{"formula": "SnSi4Ge5", "sg": "I-4", "xc": "SCAN", "calculated largest spacing between adjacent energy levels near the Fermi level [eV]": 0.758, "calculated energy gap between occupied and unoccupied states [eV]": 0.758}
{"formula": "Sn3Se2S4", "sg": "P-1", "xc": "HSE06@PBE", "calculated E_gap [eV]": 1.56}
{"formula": "Ge4H", "case": "atomically thin sheet, outermost H replaced by Br", "xc": "PBE", "mean NN distance [angstrom]": 2.429, "thickness excluding van der Waals radii [angstrom]": 15.43, "distance from a substituted site to the nearest host atom in the film [angstrom]": 2.336}
{"formula": "ScTeCl", "case": "silicon substitutional on scandium in a sheet, in-plane strain ε_xx = ε_yy = +1%, 14.3% Si", "xc": "HSE06", "remark": "doubtful", "ionization energy [eV]": 5.32}